PBEsol run on Hf3 N1 Sc1 (Cmcm, No. 63) (remark: doubtful: the average over energy may be far from the value at the Fermi level itself, and can even change the other way) finished: density of states within about 0.4 eV of the Fermi level = 0.646 states/eV per atom
PBEsol run on B2 Co2 La1 (I4/mmm, No. 139), (100) facet, 3.6 Å film finished: density of states within about 0.2 eV of the Fermi level = 0.484 states/eV per atom
PBE run on Gd1 La1 O3 (P3m1, No. 156), neutral Li_i, under +1% of biaxial strain in the (0001) plane, 30-atom cell finished: largest shift of a host atom = 0.379 Å
LAK run on β-Sn3N4, (0001) facet, 8.7 Å film finished: electron affinity = 5.7 eV
PBE run on As2 Fe1 K1 Mn1 (Cmme, No. 67) finished: density of states within about 0.4 eV of the Fermi level = 0.616 states/eV per atom, spin polarisation near the Fermi level = -31.82 %, largest spin moment on one atom = 1.797 μB
PBE run on Au1 Rb1 (Pm-3m, No. 221), (110) facet, 11.9 Å film finished: surface energy = 0.1 J/m2
RPBE run on Ge2Si3 (C2/m), (001) surface, 10.6 Å film, hydrogen-capped finished: electron affinity = 3.4 eV
PET-OMat-S (machine-learned potential) run on Al2 N6 Sc3 Y1 (C2, No. 5) finished: highest zone-centre vibration of the computed cell = 661.1 cm⁻¹
PBEsol run on BaGa2As2 (P21/c), (010) surface, 14.8 Å film finished: electron affinity = 2.7 eV
LDA run on Ge7 Si5 (Cm, No. 8), neutral Vac_Si (site 1 of 5), 36-atom cell, Si-rich (remark: doubtful: it includes the strain energy of another functional's geometry) finished: formation energy = 3.1 eV
PBE run on M'-YTaO4 (P2/c, No. 13), (010) facet, 16.6 Å film finished: electron affinity = 3.5 eV
PBE run on ordered Hf0.5Zr0.25Ti0.25O2 (Pm, No. 6), neutral Vac_O (next to 1 Ti), 24-atom cell, from the pure elements (remark: doubtful: it includes the strain energy of another functional's geometry) finished: formation energy = 5.5 eV